Calculated properties

aminated (001) surface of monoclinic HfO2 with bridging NH2 and OH densities of 3.8 and 3.8 nm⁻², respectively, HfCl4 adsorbed on a full inhibitor layer of aniline (bound by aniline + NH2* → C6H6N* + NH3; 3.8 per nm²), cell footprint 1.06 nm², gas pressure set to 10 Pa by transition-state theory on ωB97M-V//r²SCAN+rVV10 (remark: not checked against measurements; the slab has a lower form; with estimated vibrations) => log10 θ_eq of the intact molecule at 250 °C, neglecting reactions -1.8